Calculated properties

AgGaCl3Br (space group P1) was studied in GGA-PBEsol, where its computed VBM–CBM gap equals 3.00 eV.

Hf6Al3CN2 (space group C2/m) was studied in BEEF-vdW, where its enthalpy of formation equals -0.90 eV atom⁻¹.

Within LDA, GaAl2PAs2 (space group I-4m2) is found to have a reciprocal of the direction-averaged inverse hole effective mass of 0.223 m_e.

Within r²SCAN, Hg4LaCd (space group P4/mmm) (remark: doubtful) is found to have an average Hg-site bond length (13 nearest neighbors) of 3.381 angstrom.

ZrRuCoGa (space group F-43m) was studied in HISS (remark: doubtful), where its computed VBM–CBM gap equals 0.60 eV.

W5Mo3 (space group P-4m2) was studied in r²SCAN, where its mean atomic volume equals 16.0 A^3/atom.

Within rVV10, Hf2TiS4Se2 (space group P3m1) is found to have a mean atomic volume of 22.8 A^3/atom.

Within r²SCAN, Co5Si (space group Cmmm) (remark: doubtful) is found to have a softest optical mode frequency at q = 0 (negative if unstable) of 182.4 cm⁻¹.